Computed values

| formula | symmetry | case | theory | remark | ΔH_f [eV per atom] |
|---|---|---|---|---|---|
| ZnCa3F8 | Cmmm, no. 65 | - | revPBE+D3(BJ) | doubtful: it includes the strain energy of another functional's geometry | -3.46 |
| FeAu2ScO4 | C2/m, no. 12 | - | r²SCAN | - | -1.75 |
| Pb2GeSe3 | P-3m1 | P-3m1 order with 17% unlike pairs | MS2 | doubtful: it includes the strain energy of another functional's geometry | -0.38 |
| TiZrN | Pmn2_1, no. 31 | - | r²SCAN | doubtful: it includes the strain energy of another functional's geometry | -1.39 |
| NiIrSi4 | R-3m, no. 166 | - | PBE | - | -0.37 |
| InSb3Te6 | R3m, no. 160 | - | vdW-DF-C09 | - | -0.17 |
| NbTaHf6C8 | C2/m, no. 12 | - | PBEsol | - | -0.93 |
| Pd3Au3Sn2 | R-3m | - | revTPSS | doubtful: it includes the strain energy of another functional's geometry | -0.30 |